Calculated properties

CsMnCl₃ [No. 166] / r2SCAN+U+rVV10 / elastic shear modulus: 14 GPa / modulus of elasticity: 35 GPa
Dy5Se7 [C2/m] / r2SCAN+rVV10 / elastic shear modulus: 37 GPa / modulus of elasticity: 95 GPa
Zr4BN [Imma] / r²SCAN / elastic shear modulus: 64 GPa / modulus of elasticity: 164 GPa
CaBi₂Te₄ [No. 166] / r2SCAN+rVV10 / elastic shear modulus: 19 GPa / modulus of elasticity: 47 GPa
PtCuAl₄ [No. 123] / r²SCAN / elastic shear modulus: 51 GPa / modulus of elasticity: 135 GPa
Rh₂NbIn [No. 139] / r2SCAN+rVV10 / elastic shear modulus: 76 GPa / modulus of elasticity: 205 GPa
Sc₂InSe [No. 194] / r2SCAN+rVV10 / elastic shear modulus: 44 GPa / modulus of elasticity: 111 GPa
Y₇NbPd₄₀Sn₈ [No. 139] / r²SCAN / elastic shear modulus: 51 GPa / modulus of elasticity: 137 GPa